Simulation summary

r2SCAN predicts that Mg replacing Ti at the (011) twin boundary of C54-type TiSi2 (3.53 solute atoms per nm², with a the shortest axis and c the longest) has a smallest distance between an magnesium atom and any silicon atom of 2.73 Å, a smallest distance between an magnesium atom and any titanium atom of 3.14 Å, a net atomic charge of the Mg solute from Bader analysis of 1.62 e and a normal expansion relative to the clean grain boundary of 0.09 Å.